Computed values

Q: What does r2SCAN+U give for ordered Sr0.5Ca0.5V2O4 in C2?
A: The density is 4.99 g/cm³ and the energy above competing phases is 21 meV/atom.

Q: What does r2SCAN+rVV10 give for MoSiP2S in P3m1?
A: The density is 3.95 g/cm³, the energy above competing phases is 70 meV/atom and the cohesive energy is 4.71 eV/atom.

Q: What does r2SCAN meta-GGA give for Ni2BeSi2 in P-3m1?
A: The density is 5.41 g/cm³, the cohesive energy is 4.96 eV/atom and the states at Fermi level is 0.21 per eV per atom.

Q: What does r2SCAN meta-GGA give for Tl2Ag2TeS in P21/m?
A: The density is 8.49 g/cm³, the energy above competing phases is 22 meV/atom and the cohesive energy is 2.78 eV/atom.

Task: estimate the r2SCAN+U result for Mn2HF3 in P4/nmm.
Answer: density 4.26 g/cm³

Q: What does r2SCAN+rVV10 give for Sb3O3(BO3) in P21?
A: The density is 4.91 g/cm³, the energy above competing phases is 70 meV/atom and the cohesive energy is 4.85 eV/atom.

Q: What does r2SCAN meta-GGA give for VBe2C2 in P-3m1?
A: The density is 4.04 g/cm³, the energy above competing phases is 88 meV/atom, the cohesive energy is 5.83 eV/atom and the states at Fermi level is 0.24 per eV per atom.

Task: estimate the r2SCAN meta-GGA result for LiAlGe in P4/nmm.
Answer: density 3.24 g/cm³, cohesive energy 3.29 eV/atom and states at Fermi level 0.063 per eV per atom

Task: estimate the r2SCAN meta-GGA result for In3SnO6 in Cmc2_1.
Answer: density 7.22 g/cm³, energy above competing phases 194 meV/atom, cohesive energy 4.36 eV/atom and states at Fermi level 0.11 per eV per atom

Task: estimate the r2SCAN meta-GGA result for CuSF in P-1.
Answer: density 4.49 g/cm³, energy above competing phases 49 meV/atom, cohesive energy 3.52 eV/atom and states at Fermi level 0.21 per eV per atom

Q: What does r2SCAN meta-GGA give for Hf3Mo in R-3m?
A: The density is 13.17 g/cm³, the energy above competing phases is 250 meV/atom, the cohesive energy is 5.99 eV/atom and the states at Fermi level is 1.52 per eV per atom.

Task: estimate the r2SCAN meta-GGA result for phosphorus oxynitride (PON) in Ima2.
Answer: density 2.55 g/cm³, energy above competing phases 35 meV/atom and cohesive energy 4.92 eV/atom

Q: What does r2SCAN+rVV10 give for ordered K0.5Na0.5Cl in R-3m?
A: The density is 2.15 g/cm³, the energy above competing phases is 18 meV/atom and the cohesive energy is 3.37 eV/atom.
When K0.5Na0.5Cl (alloy, Fm-3m) is measured, the density is 2.0368 g/cm³ (directly measured bulk density, includes Schottky defects).

Task: estimate the r2SCAN meta-GGA result for magnesium germanium nitride (MgGeN2) in P4_12_12.
Answer: density 4.28 g/cm³, energy above competing phases 37 meV/atom and cohesive energy 4.49 eV/atom
Measurements on MgGeN2 (Pna21) find a density of 4.41 g/cm³ (X-ray density, X-ray powder diffraction).

Task: estimate the rev-vdW-DF2 result for SnAs2S2 in R-3m.
Answer: density 4.82 g/cm³, energy above competing phases 19 meV/atom and states at Fermi level 0.21 per eV per atom

Q: What does r2SCAN+U give for hexavanadium tridecaoxide (V6O13) in C2/m?
A: The density is 3.92 g/cm³, the energy above competing phases is -3 meV/atom and the states at Fermi level is 0.10 per eV per atom.
As measured, V6O13 (C2/m) has a density of 3.91 g/cm³.

Q: What does r2SCAN+rVV10 give for Zn7Al2(Br2)2(OH)14Cl2F4 in P-1?
A: The density is 3.49 g/cm³, the energy above competing phases is 29 meV/atom and the cohesive energy is 3.77 eV/atom.

Task: estimate the r2SCAN meta-GGA result for WRe14Ru in P-6m2.
Answer: density 20.40 g/cm³, energy above competing phases 33 meV/atom, cohesive energy 7.48 eV/atom and states at Fermi level 0.61 per eV per atom

Q: What does r2SCAN meta-GGA give for Sc4NiIr2 in R-3m?
A: The density is 8.07 g/cm³, the energy above competing phases is -8 meV/atom and the states at Fermi level is 0.51 per eV per atom.

Task: estimate the r2SCAN meta-GGA result for Ti5Si3 in P63/mcm.
Answer: density 4.38 g/cm³, energy above competing phases -37 meV/atom, cohesive energy 5.48 eV/atom and states at Fermi level 0.49 per eV per atom
Measurements on it find a density of 4.3 g/cm³.

Q: What does r2SCAN meta-GGA give for CaTi2SnO6 in R3?
A: The density is 4.88 g/cm³, the energy above competing phases is 92 meV/atom and the cohesive energy is 6.09 eV/atom.

Q: What does r2SCAN meta-GGA give for AgAlGe2As4 in I-4?
A: The density is 5.12 g/cm³, the energy above competing phases is 62 meV/atom and the cohesive energy is 3.34 eV/atom.

Q: What does r2SCAN+rVV10 give for ErPd2In in Fm-3m?
A: The density is 11.11 g/cm³ and the states at Fermi level is 0.455 per eV per atom.

Task: estimate the r2SCAN meta-GGA result for nickel diphosphide (NiP2) in Pbca.
Answer: density 4.92 g/cm³, energy above competing phases -56 meV/atom, cohesive energy 4.24 eV/atom and states at Fermi level 0.03 per eV per atom
When NiP2 (C2/c) is measured, the density is 4.62 g/cm³.

Task: estimate the r2SCAN meta-GGA result for Ba6WO6F6 in R-3.
Answer: density 5.62 g/cm³, energy above competing phases 84 meV/atom and cohesive energy 5.68 eV/atom

Q: What does r2SCAN meta-GGA give for Co3Pt in I4/mmm?
A: The density is 12.71 g/cm³, the energy above competing phases is 51 meV/atom, the cohesive energy is 5.03 eV/atom and the states at Fermi level is 0.80 per eV per atom.

Q: What does r2SCAN meta-GGA give for Mg4Sc2Zr3N9 in Immm?
A: The density is 4.79 g/cm³, the energy above competing phases is 61 meV/atom, the cohesive energy is 5.75 eV/atom and the states at Fermi level is 0.23 per eV per atom.

Q: What does r2SCAN meta-GGA give for iron tetraboride (FeB4) in P4_2/nmc?
A: The density is 4.91 g/cm³, the energy above competing phases is 163 meV/atom and the cohesive energy is 5.83 eV/atom.

Task: estimate the r2SCAN meta-GGA result for YbRh3Ga2 in P6/mmm.
Answer: density 10.20 g/cm³, energy above competing phases 23 meV/atom, cohesive energy 4.76 eV/atom and states at Fermi level 1.16 per eV per atom

Task: estimate the r2SCAN meta-GGA result for Sr9Pb3Cu6Sn6Sb2Se32 in R3.
Answer: density 5.40 g/cm³, energy above competing phases 41 meV/atom and cohesive energy 3.63 eV/atom

Task: estimate the r2SCAN meta-GGA result for LiSiB in F-43m.
Answer: density 2.45 g/cm³, energy above competing phases 38 meV/atom and cohesive energy 4.32 eV/atom

Task: estimate the r2SCAN meta-GGA result for BaTi6O13 in P-1.
Answer: density 4.56 g/cm³, energy above competing phases 1 meV/atom and cohesive energy 6.72 eV/atom